Relaxed structures from a DFT study of Co(CH3N(CH2)CH2CH2N(CH3)CH3) adsorbed on Al/Co-terminated CoAl(110) precovered with 5.5 AlCl per nm²

They can include metastable forms and reference structures, such as a clean host or a free molecule. Learned potentials proposed many of the starting structures, and made any amorphous part.

A slab (Al37C6Cl5Co33H15N2, net moment 0.5 μB), relaxed in rev-vdW-DF2 with the first 32 atoms held:
98
Lattice="9.8332 0 0 -3.2777 9.2708 0 0 0 25" pbc="T T F"
Al 0 0 6
Co 2.458 0 6
Al 4.917 0 6
Co 7.375 0 6
Co -0.819 2.318 6
Al 1.639 2.318 6
Co 4.097 2.318 6
Al 6.555 2.318 6
Al -1.639 4.635 6
Co 0.819 4.635 6
Al 3.278 4.635 6
Co 5.736 4.635 6
Co -2.458 6.953 6
Al 0 6.953 6
Co 2.458 6.953 6
Al 4.917 6.953 6
Co 0.819 1.159 8.007
Al 3.278 1.159 8.007
Co 5.736 1.159 8.007
Al 8.194 1.159 8.007
Al 0 3.477 8.007
Co 2.458 3.477 8.007
Al 4.917 3.477 8.007
Co 7.375 3.477 8.007
Co -0.819 5.794 8.007
Al 1.639 5.794 8.007
Co 4.097 5.794 8.007
Al 6.555 5.794 8.007
Al -1.639 8.112 8.007
Co 0.819 8.112 8.007
Al 3.278 8.112 8.007
Co 5.736 8.112 8.007
Al 0.009 0.01 9.976
Co 7.344 0.014 9.981
Co -0.823 2.335 9.992
Co 4.084 2.305 10.037
Al 6.539 2.321 10.004
Al -1.629 4.638 10.011
Co 0.814 4.63 10.025
Al 3.283 4.617 10.028
Co 5.749 4.626 10.012
Co -2.428 6.947 9.989
Al 0.012 6.948 10.021
Co 2.452 6.956 10.018
Al 4.912 6.952 9.99
Co -0.792 9.262 10.035
Al 1.628 9.267 10.039
Al 1.654 2.31 10.056
Al 8.179 1.159 11.947
Co 5.754 8.154 11.895
Co 0.77 1.085 11.991
Co 5.73 1.154 12.046
Al 0.056 3.392 12.043
Al 4.936 3.483 12.047
Co 7.395 3.49 12.04
Al 1.687 5.743 12.01
Co 4.124 5.8 11.963
Al 6.537 5.873 11.977
Al -1.651 8.11 12.012
Al 3.358 8.109 12.05
Co 2.53 3.491 12.126
Co -0.797 5.768 12.095
Co 0.848 8.057 12.124
Al 3.199 1.156 12.18
H 3.758 6.022 13.63
Al 8.115 4.675 13.901
Al 6.334 9.201 13.906
Al 4.985 0.014 13.988
Al 6.591 2.338 13.976
C 2.223 4.162 13.996
Al 0.01 6.92 13.969
Co 4.247 2.315 14.166
H 1.743 5.154 14.205
H 5.337 5.202 14.289
C 4.28 5.409 14.449
H 1.546 3.448 14.488
N 3.51 4.183 14.758
Cl 8.412 1.468 15.301
H 4.209 6.142 15.268
Cl 6.965 7.963 15.578
Cl 2.913 8.325 15.56
H 2.322 0.367 15.838
Cl 7.295 4.471 15.915
Cl 0.187 6.384 16.062
H 1.823 2.581 16.213
C 3.238 4.212 16.229
N 3.787 1.831 16.265
H 0.609 8.985 16.429
C 3.155 0.521 16.53
H 2.48 4.981 16.451
C 2.787 2.853 16.669
H 4.171 4.496 16.735
H 5.693 1.156 16.902
H 5.47 2.919 17.001
C 4.98 1.952 17.142
H 2.762 0.486 17.565
H 2.648 2.822 17.767
H 4.67 1.849 18.2

A slab (Al37C6Cl5Co33H15N2), relaxed in rev-vdW-DF2 with the first 32 atoms held:
98
Lattice="9.8332 0 0 -3.2777 9.2708 0 0 0 25" pbc="T T F"
Al 0 0 6
Co 2.458 0 6
Al 4.917 0 6
Co 7.375 0 6
Co -0.819 2.318 6
Al 1.639 2.318 6
Co 4.097 2.318 6
Al 6.555 2.318 6
Al -1.639 4.635 6
Co 0.819 4.635 6
Al 3.278 4.635 6
Co 5.736 4.635 6
Co -2.458 6.953 6
Al 0 6.953 6
Co 2.458 6.953 6
Al 4.917 6.953 6
Co 0.819 1.159 8.007
Al 3.278 1.159 8.007
Co 5.736 1.159 8.007
Al 8.194 1.159 8.007
Al 0 3.477 8.007
Co 2.458 3.477 8.007
Al 4.917 3.477 8.007
Co 7.375 3.477 8.007
Co -0.819 5.794 8.007
Al 1.639 5.794 8.007
Co 4.097 5.794 8.007
Al 6.555 5.794 8.007
Al -1.639 8.112 8.007
Co 0.819 8.112 8.007
Al 3.278 8.112 8.007
Co 5.736 8.112 8.007
Co 2.469 0.001 9.991
Al 4.898 0 10.032
Co -0.815 2.332 9.978
Al 6.539 2.325 10.013
Al -1.624 4.638 10.004
Co 0.832 4.631 10.046
Co 5.742 4.629 10.02
Co -2.454 6.944 9.999
Al 0.012 6.944 10.01
Co 2.458 6.947 10.004
Al 4.907 6.963 9.994
Co 4.079 9.269 9.993
Al 6.551 9.268 9.97
Al 1.677 2.319 10.053
Co 4.09 2.324 10.052
Al 3.281 4.616 10.068
Co 0.789 1.086 11.923
Al 8.188 1.16 11.929
Co 5.734 1.188 12.011
Al 0.053 3.402 12.017
Co 7.425 3.496 12.027
Al 6.551 5.819 11.978
Co 4.135 5.895 11.984
Co 0.781 8.03 12.015
Al -1.644 8.111 11.954
Co 5.722 8.142 12.028
Al 4.902 3.567 12.13
Co -0.795 5.774 12.093
Al 1.721 5.761 12.072
Al 3.195 8.171 12.058
Al 3.268 1.058 12.207
Co 2.489 3.382 12.251
Al 0.022 0.117 13.875
Al 6.603 2.275 13.861
Al 8.134 4.673 13.897
Al 4.874 7 13.865
Al -0.043 7.076 13.969
Co 4.256 2.261 14.097
C 1.792 3.487 14.166
H 1.087 2.665 14.336
H 1.284 4.423 14.456
H 3.519 5.171 14.56
N 2.916 3.271 15.111
H 1.703 8.854 15.068
Cl -2.026 8.197 15.345
Cl 8.597 1.431 15.354
C 3.514 4.568 15.477
H 2.88 0.524 15.667
H 6.44 0.257 15.826
H 4.546 4.458 15.826
C 5.361 0.126 15.94
Cl 7.431 4.697 15.937
Cl 0.648 6.435 15.931
N 4.702 1.445 16.026
Cl 4.655 7.306 15.982
H 2.904 5.075 16.237
H 1.435 2.321 16.34
C 3.288 1.225 16.4
C 2.516 2.52 16.353
H 6.45 2.313 16.869
H 1.898 8.814 16.858
C 5.387 2.2 17.105
H 2.717 3.154 17.23
H 4.954 3.194 17.241
H 3.22 0.744 17.397
H 5.292 1.634 18.05

A slab (Al37C6Cl5Co33H15N2), relaxed in rev-vdW-DF2 with the first 32 atoms held:
98
Lattice="9.8332 0 0 -3.2777 9.2708 0 0 0 25" pbc="T T F"
Al 0 0 6
Co 2.458 0 6
Al 4.917 0 6
Co 7.375 0 6
Co -0.819 2.318 6
Al 1.639 2.318 6
Co 4.097 2.318 6
Al 6.555 2.318 6
Al -1.639 4.635 6
Co 0.819 4.635 6
Al 3.278 4.635 6
Co 5.736 4.635 6
Co -2.458 6.953 6
Al 0 6.953 6
Co 2.458 6.953 6
Al 4.917 6.953 6
Co 0.819 1.159 8.007
Al 3.278 1.159 8.007
Co 5.736 1.159 8.007
Al 8.194 1.159 8.007
Al 0 3.477 8.007
Co 2.458 3.477 8.007
Al 4.917 3.477 8.007
Co 7.375 3.477 8.007
Co -0.819 5.794 8.007
Al 1.639 5.794 8.007
Co 4.097 5.794 8.007
Al 6.555 5.794 8.007
Al -1.639 8.112 8.007
Co 0.819 8.112 8.007
Al 3.278 8.112 8.007
Co 5.736 8.112 8.007
Co 7.393 0.002 10.015
Al 1.646 2.297 10.004
Co 4.097 2.312 10.002
Al 6.549 2.33 10.003
Co 9.015 2.306 10.003
Co 0.817 4.634 9.986
Al 3.267 4.641 10.017
Co 5.725 4.631 10.001
Al 8.187 4.635 9.997
Co -2.456 6.971 9.998
Al 0.024 6.952 10.038
Co 2.469 6.951 10.005
Al 4.911 6.966 10.021
Al 1.635 9.25 10.04
Al -3.256 9.268 10.037
Co -0.818 9.268 10.036
Co 2.423 3.41 11.95
Al 6.541 5.794 11.948
Co 5.762 1.227 11.96
Al 8.216 1.171 12.007
Al -0.016 3.467 11.964
Co -0.858 5.738 11.972
Co 4.084 5.834 11.994
Co 0.87 8.035 12.048
Al 3.365 1.115 12.102
Co 0.874 1.157 12.134
Al 4.828 3.532 12.073
Co 7.35 3.479 12.074
Al 1.59 5.674 12.141
Al -1.549 8.038 12.087
Co 5.795 8.121 12.095
Al 3.287 8.23 12.095
Al 0.053 0.004 13.95
Al 6.458 2.23 13.878
Al -1.64 4.734 13.924
Co 2.636 6.905 13.867
Al 1.688 2.576 13.969
Al 4.944 6.822 13.953
H 4.687 0 15.169
Cl -0.25 3.728 15.393
Cl 6.589 5.729 15.396
C 3.534 7.635 15.544
H 3.73 8.713 15.505
N 2.12 7.351 15.665
H 0.17 8.128 15.749
Cl 2.792 2.289 15.795
C 1.2 8.482 15.897
Cl 6.495 2.103 16.01
H 2.328 5.293 16.042
Cl 6.57 9.223 16.087
H 0.737 5.977 16.41
H 4.109 7.148 16.355
C 1.815 6.158 16.492
H 1.314 8.892 16.914
H 3.93 4.41 17.189
C 2.198 6.297 17.972
C 4.158 4.876 18.157
N 3.635 6.235 18.218
H 5.251 4.897 18.268
H 1.822 7.259 18.354
H 1.654 5.5 18.529
H 3.731 4.23 18.956
H 3.683 7.951 19.432
C 4.016 6.903 19.453
H 5.11 6.892 19.552
H 3.583 6.414 20.355

A slab (Al37C6Cl5Co33H15N2), relaxed in rev-vdW-DF2 with the first 32 atoms held:
98
Lattice="9.8332 0 0 -3.2777 9.2708 0 0 0 25" pbc="T T F"
Al 0 0 6
Co 2.458 0 6
Al 4.917 0 6
Co 7.375 0 6
Co -0.819 2.318 6
Al 1.639 2.318 6
Co 4.097 2.318 6
Al 6.555 2.318 6
Al -1.639 4.635 6
Co 0.819 4.635 6
Al 3.278 4.635 6
Co 5.736 4.635 6
Co -2.458 6.953 6
Al 0 6.953 6
Co 2.458 6.953 6
Al 4.917 6.953 6
Co 0.819 1.159 8.007
Al 3.278 1.159 8.007
Co 5.736 1.159 8.007
Al 8.194 1.159 8.007
Al 0 3.477 8.007
Co 2.458 3.477 8.007
Al 4.917 3.477 8.007
Co 7.375 3.477 8.007
Co -0.819 5.794 8.007
Al 1.639 5.794 8.007
Co 4.097 5.794 8.007
Al 6.555 5.794 8.007
Al -1.639 8.112 8.007
Co 0.819 8.112 8.007
Al 3.278 8.112 8.007
Co 5.736 8.112 8.007
Co 2.47 0 10.014
Al 4.904 0.003 10.038
Co 7.364 0.003 10.024
Al 9.832 0.001 9.986
Al 6.533 2.318 10.019
Co 9.01 2.32 9.993
Al -1.631 4.627 9.986
Co 0.826 4.621 10.032
Co 5.732 4.629 9.987
Al 0.014 6.939 10.007
Co -2.444 6.95 9.992
Co 2.461 6.958 9.998
Al 4.912 6.972 9.985
Al 1.673 2.323 10.053
Co 4.085 2.321 10.052
Al 3.282 4.623 10.058
Co 0.802 1.107 11.942
Al 6.552 5.804 11.924
Co 5.712 1.189 12.038
Al 8.173 1.177 12.01
Al 0.029 3.407 12.023
Co 7.383 3.504 11.995
Al 1.734 5.747 12.008
Co 4.158 5.933 11.966
Co 0.802 8.02 12.011
Al -1.62 8.085 11.982
Co 5.754 8.135 12.038
Al 4.881 3.593 12.092
Co -0.811 5.725 12.065
Al 3.219 8.165 12.099
Al 3.273 1.077 12.216
Co 2.471 3.397 12.273
Al 0.111 0.095 13.836
Al 6.45 2.382 13.878
Al 8.064 4.657 13.938
Al 0.067 6.903 13.868
Al 5.036 6.978 13.934
Co 4.11 2.434 14.143
C 1.824 3.468 14.213
H 3.408 5.5 14.251
H 1.07 4.255 14.419
H 1.356 2.517 14.493
N 2.956 3.687 15.153
H 1.888 8.99 15.24
C 3.266 5.104 15.273
Cl 6.542 5.752 15.34
H 0.103 8.978 15.352
Cl 8.257 2.948 15.525
Cl 4.018 7.972 15.604
H 2.431 5.64 15.749
C 4.308 0.017 15.845
H 4.166 5.232 15.88
Cl -2.813 9.103 15.937
N 4.259 1.478 15.985
Cl -0.028 6.301 15.971
H 2.194 1.23 16.064
H 6.299 1.448 16.543
C 2.953 1.778 16.622
C 2.67 3.238 16.551
H 1.622 3.468 16.81
H 1.079 8.804 16.838
C 5.362 1.907 16.877
H 5.474 2.999 16.872
H 3.318 3.814 17.228
H 2.937 1.394 17.66
H 5.161 1.56 17.908

A slab (Al37C6Cl5Co33H15N2), relaxed in rev-vdW-DF2 with the first 32 atoms held:
98
Lattice="9.8332 0 0 -3.2777 9.2708 0 0 0 25" pbc="T T F"
Al 0 0 6
Co 2.458 0 6
Al 4.917 0 6
Co 7.375 0 6
Co -0.819 2.318 6
Al 1.639 2.318 6
Co 4.097 2.318 6
Al 6.555 2.318 6
Al -1.639 4.635 6
Co 0.819 4.635 6
Al 3.278 4.635 6
Co 5.736 4.635 6
Co -2.458 6.953 6
Al 0 6.953 6
Co 2.458 6.953 6
Al 4.917 6.953 6
Co 0.819 1.159 8.007
Al 3.278 1.159 8.007
Co 5.736 1.159 8.007
Al 8.194 1.159 8.007
Al 0 3.477 8.007
Co 2.458 3.477 8.007
Al 4.917 3.477 8.007
Co 7.375 3.477 8.007
Co -0.819 5.794 8.007
Al 1.639 5.794 8.007
Co 4.097 5.794 8.007
Al 6.555 5.794 8.007
Al -1.639 8.112 8.007
Co 0.819 8.112 8.007
Al 3.278 8.112 8.007
Co 5.736 8.112 8.007
Al 0.01 0.01 9.976
Co 7.344 0.014 9.98
Co -0.823 2.335 9.992
Co 4.083 2.305 10.038
Al 6.539 2.322 10.004
Al -1.629 4.638 10.011
Co 0.814 4.631 10.025
Al 3.283 4.617 10.028
Co 5.749 4.626 10.012
Co -2.428 6.947 9.989
Al 0.012 6.948 10.021
Co 2.452 6.956 10.018
Al 4.912 6.952 9.989
Co -0.792 9.262 10.036
Al 1.628 9.267 10.039
Al 1.654 2.31 10.056
Al 8.179 1.16 11.947
Co 5.753 8.154 11.894
Co 0.77 1.086 11.992
Co 5.73 1.155 12.044
Al 0.056 3.392 12.043
Al 4.936 3.483 12.048
Co 7.394 3.49 12.04
Al 1.687 5.743 12.01
Co 4.124 5.801 11.961
Al 6.537 5.873 11.977
Al -1.651 8.11 12.013
Co 2.529 3.492 12.126
Co -0.797 5.768 12.095
Co 0.847 8.057 12.123
Al 3.358 8.11 12.05
Al 3.199 1.156 12.183
H 3.76 6.026 13.626
Al 8.115 4.675 13.901
Al 6.331 9.197 13.906
Al 4.982 0.018 13.986
Al 6.588 2.338 13.977
C 2.225 4.169 13.995
Al 0.01 6.92 13.969
Co 4.246 2.318 14.166
H 1.748 5.163 14.204
H 5.341 5.206 14.283
C 4.284 5.413 14.444
H 1.547 3.458 14.489
N 3.513 4.187 14.754
Cl 8.409 1.464 15.301
H 4.214 6.146 15.262
Cl 6.959 7.956 15.578
Cl 2.905 8.322 15.559
H 2.304 0.383 15.822
Cl 7.293 4.465 15.915
Cl 0.185 6.38 16.061
H 1.82 2.597 16.212
C 3.247 4.217 16.226
N 3.78 1.834 16.258
H 0.585 8.986 16.412
C 3.137 0.527 16.516
H 2.494 4.992 16.451
C 2.787 2.861 16.666
H 4.184 4.495 16.729
H 5.679 1.142 16.896
H 5.468 2.906 17.006
C 4.972 1.941 17.14
H 2.743 0.49 17.55
H 2.65 2.83 17.764
H 4.658 1.833 18.196

A slab (Al37C6Cl5Co33H15N2, net moment 2 μB), relaxed in rev-vdW-DF2 with the first 32 atoms held:
98
Lattice="9.8332 0 0 -3.2777 9.2708 0 0 0 25" pbc="T T F"
Al 0 0 6
Co 2.458 0 6
Al 4.917 0 6
Co 7.375 0 6
Co -0.819 2.318 6
Al 1.639 2.318 6
Co 4.097 2.318 6
Al 6.555 2.318 6
Al -1.639 4.635 6
Co 0.819 4.635 6
Al 3.278 4.635 6
Co 5.736 4.635 6
Co -2.458 6.953 6
Al 0 6.953 6
Co 2.458 6.953 6
Al 4.917 6.953 6
Co 0.819 1.159 8.007
Al 3.278 1.159 8.007
Co 5.736 1.159 8.007
Al 8.194 1.159 8.007
Al 0 3.477 8.007
Co 2.458 3.477 8.007
Al 4.917 3.477 8.007
Co 7.375 3.477 8.007
Co -0.819 5.794 8.007
Al 1.639 5.794 8.007
Co 4.097 5.794 8.007
Al 6.555 5.794 8.007
Al -1.639 8.112 8.007
Co 0.819 8.112 8.007
Al 3.278 8.112 8.007
Co 5.736 8.112 8.007
Al 0.027 0.011 10
Co 7.377 0.02 9.988
Al 1.637 2.315 9.989
Co 4.085 2.329 9.992
Al 6.552 2.324 9.997
Co 9.009 2.323 10.005
Co 0.81 4.61 9.992
Al 3.257 4.638 10.04
Co 5.719 4.653 10.017
Al 8.186 4.652 10.014
Co -2.458 6.956 10.017
Al 4.916 6.95 10.02
Co -0.808 9.248 10.009
Al 1.643 9.261 10.031
Al -0.006 6.949 10.062
Co 2.467 6.947 10.059
Al 3.307 1.125 11.941
Al 4.881 3.498 11.947
Co 5.78 8.118 11.931
Al 8.247 1.131 12.027
Co 0.885 1.197 11.982
Al -0.054 3.458 12.047
Co 7.34 3.486 11.991
Co -0.87 5.742 12.044
Al 1.531 5.682 11.966
Al 3.344 8.252 12
Co 5.719 1.246 12.069
Al 6.564 5.779 12.111
Al -1.615 8.101 12.139
Co 2.37 3.353 12.151
Co 4.033 5.889 12.205
Co 0.921 8.093 12.18
H 1.134 1.183 13.604
C 1.424 2.339 13.734
Al 6.62 2.464 13.949
Al 3.394 4.505 13.914
Al 5.1 7.312 13.917
Co -1.341 4.047 14.05
Al 4.795 0.282 14.065
Al 2.14 6.979 14.053
H 2.267 2.098 14.405
H 9.247 0.907 14.667
N 0.326 2.82 14.703
H -0.265 6.338 15.11
H 1.345 4.577 15.173
C -0.171 1.607 15.403
H -2 6.602 15.369
Cl 3.251 0.236 15.626
Cl 4.417 3.695 15.641
Cl 6.442 1 15.708
C 0.937 3.704 15.713
C -1.092 6.182 15.812
H 0.658 1.104 15.932
Cl 5.54 7.549 15.998
H 8.875 1.863 16.115
N -1.287 4.734 16.065
H 1.774 3.198 16.23
Cl 2.257 6.733 16.218
H 6.508 5.043 16.534
C -0.079 4.174 16.729
H -0.866 6.717 16.753
C 7.391 4.573 16.974
H 7.192 3.506 17.141
H -0.392 3.336 17.365
H 0.381 4.931 17.388
H 7.604 5.06 17.945
